Computed values

Task: estimate the DFT-PBEsol result for a neutral N interstitial in Zr3N2S (space group P63/mmc) (48-atom cell, from the pure elements).
Answer: formation energy E_f 2.1 eV

Task: estimate the SevenNet-0 (machine-learned potential) result for a neutral Ga-on-Ir antisite in HfIrGa5 (space group P4/mmm) (28-atom cell, from the pure elements) (remark: doubtful: it relaxed to a cell whose proportions differ from the given one's by over 8%).
Answer: formation energy E_f 2.4 eV

Q: What does DFT-PBEsol give for neutral boron at an interstitial site in hexagonal TaAl₂C₂ (space group P6₃/mmc) (40-atom cell, from the pure elements)?
A: The formation energy E_f is 1.7 eV.

Task: estimate the WC result for a neutral iron-on-aluminum antisite defect in tetragonal FeAlO₄ (space group I4₁md) (36-atom cell, from the pure elements) (remark: not the ground state; doubtful: it includes the strain energy of another functional's geometry).
Answer: formation energy E_f 3.5 eV

Task: estimate the DFT-PBEsol result for neutral fluorine at an interstitial site in rhombohedral In₄GaN₅ (space group R3m) (30-atom cell, from the pure elements).
Answer: formation energy E_f -1.0 eV

Q: What does rVV10 give for a neutral rhodium vacancy in cubic LiZrRhSn (space group F-43m) (32-atom cell, from the pure elements) (remark: doubtful: it includes the strain energy of another functional's geometry)?
A: The formation energy E_f is 3.3 eV.

Q: What does DFT (LDA) give for the neutral zirconium self-interstitial in trigonal HfZrTaS₆ (space group P312) (27-atom cell, from the pure elements) (remark: doubtful: it includes the strain energy of another functional's geometry)?
A: The formation energy E_f is -2.7 eV.

Q: What does BEEF-vdW give for neutral fluorine at an interstitial site in trigonal Cs₃RbK₂Bi₂ (space group P3m1) (32-atom cell, from the pure elements) (remark: doubtful: it includes the strain energy of another functional's geometry)?
A: The formation energy E_f is -4.8 eV.

Task: estimate the DFT-r2SCAN result for a neutral O interstitial in Sc12TiIn3 (space group P4/mmm) (32-atom cell, from the pure elements).
Answer: formation energy E_f -6.7 eV

Q: What does DFT (LDA) give for a neutral silicon-on-bismuth antisite defect in a sheet of SiBiTe₃ (30-atom cell, from the pure elements) (remark: doubtful: it includes the strain energy of another functional's geometry)?
A: The formation energy E_f is 1.4 eV.

Q: What does DFT-PBEsol give for a neutral silver-on-palladium antisite defect in rhombohedral Mg₄RhPd₂Ag (space group R-3m) (32-atom cell, from the pure elements)?
A: The formation energy E_f is 1.0 eV.

Task: estimate the PET-OMAD-S (machine-learned potential) result for a neutral aluminum vacancy in trigonal HfPtAl (space group P31m) (27-atom cell, from the pure elements).
Answer: formation energy E_f 2.2 eV